Simulation summary

Task: estimate the HSE06 result for NaZn2AlS4 [I-42m].
Answer: effective mass of electrons 0.24 m_0